crystal; space group; case; functional; remark; result
La0.75Gd1.25O3; Ia-3; random alloy; r²SCAN; -; V/N 17 Å3/atom
CuPt-ordered Ga2AsP; R3m; As vacancy, in the growth that favours it most; r2SCAN with HSE06 band edges; further charges may be stable; formation energy with the Fermi level at midgap 2.51 eV
Sn2TeSe6; C2/m; Fe on Sn's site; r2SCAN+rVV10 with HSE06 band edges; further charges may be stable; "number of unpaired electrons per defect of charge 0 2; number of unpaired electrons per defect of charge -1 1"
YIrO4(100) surface; P21/c, #14; O-terminated, with Y, O and IrO beneath, from the bulk band edges; r²SCAN; -; valence band maximum below the vacuum level 4.6 eV
CrN (chromium(III) nitride); Immm, #71; (011) surface plane, terminated by half a layer of Cr, with N beneath; r²SCAN; -; surface energy 3.2 J m⁻²
ZrGexSi1−xO4 (x = 0.25); I41/a, #88; statistically disordered mixed crystal; HSE; -; "calculated E_gap with SO coupling 5.96 eV; calculated min. direct gap 6.12 eV; calculated bowing parameter b of the energy gap 0.21 eV"
YMn8Fe4(100) surface; Cm, #8; Mn-terminated, with Mn and 4 Fe beneath; r²SCAN; -; work function φ 4.2 eV
InGa3O6; Cm, #8; substitutional Cl impurity at the O site, site 2a at 0.31 0 0.41; HSE; The perfect crystal gains by a distortion that a defect or a carrier set off in another calculation, so it is probably unstable at 0 K, and these numbers are for the undistorted form; "charge-state transition level (0/+) referenced to the VBM 3.33 eV; charge-state transition level (0/+) under the CBM 0.02 eV"
CoAs2 (cobalt diarsenide); P21/c, #14; substitutional Si impurity at the As site, site 4e at 0.16 0.13 0.83, in the growth that favours it most; r2SCAN with HSE06 band edges; -; formation energy with the Fermi level at midgap 1.09 eV
Bi3In5S12; C2/m; N on S's site, site 4i at 0.19 0 0.35, in the growth that favours it most; r2SCAN with HSE06 band edges; -; formation energy with the Fermi level at midgap 2.76 eV
ZnGeAsP(110) surface; I212121, #24; ZnGeAs2-terminated, with ZnGeP2 beneath, from the bulk band edges; HSE; -; valence band maximum below the vacuum level 5.4 eV
ScSbTe3; Pnma; Eu on Sb's site; r2SCAN+rVV10 with HSE06 band edges; further charges may be stable; "number of unpaired electrons per defect of charge 0 6; number of unpaired electrons per defect of charge -1 7"
GaAs (gallium monoarsenide); F-43m, #216; Zr diffusing interstitially, zinc-blende, +1 charge state, unpaired electrons: 3; HSE; If the spin changes on the way, to 1 unpaired electrons, the barrier in r2SCAN could be as low as 1.26 eV; migration energy (E_m) for three-dimensional transport 2.23 eV
Ta4NiP(001) surface; P4/mcc, #124; terminated by half a layer of NiP, with 4 Ta beneath; r²SCAN; -; surface energy 2.7 J m⁻²
Ag2GaAlTe4; I-4; (101) surface, ending in Te over Ga, from the bulk band edges; r2SCAN+rVV10; -; electron affinity χ 4.1 eV
wurtzite AlN; P63mc; Mg on Al's site next to Si on Al's site; PBE0; -; charge-state transition level (0/+) referenced to the VBM 0.59 eV
Mg6TiO8; Fm-3m, #225; substitutional Li impurity at the Mg site, in the growth that favours it most; r2SCAN with HSE06 band edges; further charges may be stable; formation energy with the Fermi level at midgap 0.12 eV
Nb5Se2Sb2; I4/m, #87; statistically disordered mixed crystal; r²SCAN; -; "mixing energy per atom (ΔE_mix) 8.4 meV per atom; enthalpic interaction parameter 0.076 eV per shared site; calculated density 7.87 g/cm^3; departure of the cell volume from Vegard's law (positive if larger) 0.6 %"
MgPd2Cu(111) surface; Fm-3m, #225; Mg-terminated, with Pd beneath; r²SCAN; -; work function φ 3.3 eV
wurtzite aluminium antimonide; -; H in an interstitial position, in the growth that favours it most; r2SCAN+rVV10 with HSE06 band edges; -; formation energy with the Fermi level at midgap 1.55 eV
YbRu3B2(10-10) surface; P6/mmm, #191; B-terminated, with 2 Ru beneath; r²SCAN; -; work function φ 5.3 eV
In3CrF6; R-3; (12-32) surface, ending in In over F (out of InF2), F, InF (out of InF2), 2 F and F, from the bulk band edges; HSE; -; electron affinity χ 3.1 eV
orthorhombic MnCoSi(001) surface; Pnma, #62; Mn-terminated, with Si beneath; r²SCAN; -; directionally averaged tensile surface stress 0.2 N/m
Cu2CdGeTe2Se2; C2, #5; substitutional vanadium impurity at the Cu site, in the growth that favours it most; r2SCAN+rVV10 with HSE06 band edges; further charges may be stable; "defect formation energy ΔH_D,q (q = +2, E_F = E_V) 1.21 eV; defect formation energy ΔH_D,q (q = +1, E_F = E_V) 1.42 eV"
CuAl3As2Se2; P-4m2, #115; Cu antisite on the Al site, site 1d at 0 0 0.5, in the growth that favours it most; r2SCAN with HSE06 band edges; further charges may be stable; defect formation energy ΔH_D,q (q = -2, E_F = E_V) 2.68 eV
SrPdIn(001) surface; Pnma, #62; Sr-terminated, with Pd beneath; r²SCAN; -; surface energy 0.9 J m⁻²
HfZrO4 (hafnium zirconate); Pc, #7; Ta–Al defect pair (Ta_Hf–Al_Hf), an ordered alloy; HSE; "some electrons of Al_Hf–Ta_Hf(-4) may be the host's own; Al_Hf–Ta_Hf(-4) may not be converged"; "metastable charge-state transition level (4-/3-) referenced to the VBM 5.18 eV; metastable charge-state transition level (4-/3-) under the CBM 0.40 eV"
RbYO2(10-11) surface; R-3m, #166; terminated by half a layer of Rb, with O beneath; r²SCAN; -; "energy of occupied surface states above the valence band maximum 0.21 eV; directionally averaged tensile surface stress 0.4 N/m"
ekanite (Ca2ThSi8O20); -; H in an interstitial position; HSE; -; "charge-state transition level (-/+) referenced to the VBM 4.64 eV; charge-state transition level (-/+) under the CBM 2.15 eV"
cubic yttrium sesquioxide; -; F–F defect pair (F_O–F_O); HSE; -; "metastable charge-state transition level (+/2+) referenced to the VBM 4.77 eV; metastable charge-state transition level (+/2+) under the CBM 0.89 eV; metastable charge-state transition level (0/+) referenced to the VBM 4.62 eV; metastable charge-state transition level (0/+) under the CBM 1.04 eV"
ferroelectric orthorhombic hafnium(IV) oxide; -; Si–La defect pair (Si_Hf–La_Hf); PBE0; the host may rearrange around La_Hf–Si_Hf(+1); E_b ((La_Hf–Si_Hf)• from La_Hf× + Si_Hf•, > 0 is attractive) 0.69 eV
KP; P212121; (011) surface, ending in K over K and K, from the bulk band edges; r2SCAN+rVV10; -; electron affinity χ 0.5 eV